First-principles data

When a (100) slab of monoclinic Mo$_3$Ta in C2/m, monoclinic (slab thickness = 7.9 Å) is calculated with HSE06, the WF is 3.92 eV.
When the (110) surface of Ti5Ru4Pd in P4/mmm (8.7 Å film) is calculated with PBEsol, the WF is 4.49 eV.
When a (100) film of Zn$_2$Rh$_2$Mg (thickness ≈ 14 Å, indices referred to the ordered cell, In substituted for the outermost Zn) is calculated with r2SCAN, the WF is 4.14 eV.
When a neutral Pb vacancy in a sheet of BaPbI (24-atom cell) is calculated with SOGGA (remark: doubtful), the WF is 4.77 eV.
We ran TM on a (100) slab of tetragonal InSrP in P4/nmm, tetragonal (slab thickness = 6.4 Å) and found that its WF is 3.65 eV.
We ran PBEsol on a (001) slab of tetragonal SnVTi in I4/mmm, tetragonal (slab thickness = 21.4 Å) and found that its WF is 4.14 eV.
When a sheet of rhombohedral MoCu$_2$Cl$_6$ in R3, rhombohedral (layer number N = 1) is calculated with vdW-DF2, the WF is 5.87 eV.
We ran HISS+SOC on a (100) slab of tetragonal Cu$_3$Pd in I4/mmm, tetragonal (slab thickness = 3.7 Å) (remark: doubtful: the k-mesh, or the interpolation on it, may be too coarse) and found that its WF is 4.67 eV.
We ran SG4 on a (0001) slab of trigonal Ni$_6$Sc$_2$Si in P$\bar{3}$m1, trigonal (slab thickness = 10.6 Å) and found that its WF is 4.51 eV.
We ran mBEEF on a (311) slab of cubic In$_2$Rh in Fm$\bar{3}$m, cubic (slab thickness = 11.4 Å) and found that its WF is 4.17 eV.
We ran r2SCAN+SOC on a (110) slab of tetragonal Ir$_4$TiSc$_3$ in P4/mmm, tetragonal (slab thickness = 4.4 Å) and found that its WF is 3.98 eV.
When the (001) surface of PuTe2 in P4/nmm (8.7 Å film) is calculated with HSE06, the WF is 4.42 eV.
We ran r2SCAN on a (100) slab of orthorhombic SnCuAg$_2$ in Pmmn, orthorhombic (slab thickness = 6.9 Å) and found that its WF is 4.53 eV.
We ran HSE06 on the (10-10) surface of Hf2Co3Ge in P63/mmc (12.9 Å film) and found that its WF is 4.03 eV.
We ran r2SCAN+SOC on a (110) slab of orthorhombic PtMoHf$_2$Si$_2$ in Pmc2$_1$, orthorhombic (slab thickness = 10.1 Å) and found that its WF is 4.71 eV.
When a (110) film of CuAu$_3$Hf$_2$ (thickness ~7 Å, Ag replacing the outermost Au atoms) is calculated with HSE06, the WF is 4.54 eV.
We ran r2SCAN on the (100) surface of CaRuSn in P4/nmm (11.3 Å film) and found that its WF is 3.58 eV.
When a (100) slab of tetragonal In$_2$MgSr$_2$ in P4/mbm, tetragonal (slab thickness = 7.9 Å) is calculated with r2SCAN, the WF is 2.59 eV.
When a (110) slab of tetragonal FeSc$_2$Mg in P4/mmm, tetragonal (slab thickness = 4.4 Å) is calculated with r2SCAN+rVV10, the WF is 3.53 eV.
We ran BLYP on a (0001) slab of hexagonal AlZn$_3$V$_3$ in P6$_3$/m, hexagonal (slab thickness = 10.9 Å) and found that its WF is 3.66 eV.
When a (100) slab of tetragonal CoSn$_2$ (cobalt distannide) in I4/mcm, tetragonal (slab thickness = 9.4 Å) is calculated with GAM, the WF is 4.09 eV.
We ran HSE06 on the (11-20) surface of SrAl2H2 in P-3m1 (9.0 Å film) and found that its WF is 3.69 eV.
We ran PBEsol on the (100) surface of TlFeSe2 in C2/m (10.3 Å film) (remark: not the ground state; doubtful) and found that its WF is 4.02 eV.
When a (11$\bar{2}$0) slab of rhombohedral Nb$_2$Zr$_2$C$_3$ in R$\bar{3}$m, rhombohedral (slab thickness = 6.4 Å) is calculated with PBEsol, the WF is 3.34 eV.